a-SiO2 with F at an areal density of 4.1 × 10¹⁴ cm⁻², etch step (*O)3SiF + FNO(g) → (*O)2SiF2 + *ONO (FNO breaking the Si-O back bond), 1.45 nm² slab cell, reaction at the Si with starting bonds of 1.56 Å to F and 1.61, 1.62 and 1.64 Å to O, of which the 1.64 Å one is cleaved by HSE06-D3(BJ)//r2SCAN+rVV10 with a CCSD(T) cluster correction (remark: r2SCAN+rVV10 missed its lab check on barriers; a lower path may exist; one patch of a glass that a learned potential made; one site of one small amorphous model; the surface is metastable, as it has a lower form) => E_a (from the adsorbed state) 0.73 eV, TS energy relative to isolated reactants 0.46 eV, backward activation energy E_a,b 1.77 eV, ΔE‡_overall (maximum of E_j − E_i with state j after state i) 0.73 eV
Ge(100)-(2×1):H, one H per surface dimer atom, reaction Ge-H* + AlMe3 → Ge-Me* + AlHMe2 (ligand's swap with surface hydrogen), 1.28 nm² surface cell by ωB97M-V//r2SCAN+rVV10 (remark: not checked against measurements) => E_a from the adsorbed state 1.25 eV, E_TS relative to separated reactants 0.63 eV, E_b,rev referenced to the adsorbed products 1.14 eV, overall kinetic barrier for reaction and desorption (largest cumulative climb between any state and a later one) 1.25 eV
Si(100)-(2×1), with one H on each dimer atom, etch step H2O2(g) → H2O (near the surface, with no covalent bond to it) + O (on a further Si and a further Si), with the surface's Si-Si parted (the first reaction of H2O2 near the Si-Si dimer bond of (*Si)2(*SiH)SiH; biaxially strained by -2%), 1.14 nm² cell by HSE06-D3(BJ)//r2SCAN+rVV10 (remark: r2SCAN+rVV10 missed its lab check on barriers; another bond may react more easily) => E_a (from the adsorbed state) 1.15 eV, TS energy relative to isolated reactants 0.94 eV, backward activation energy E_a,b 6.16 eV, ΔE‡_overall (maximum of E_j − E_i with state j after state i) 1.15 eV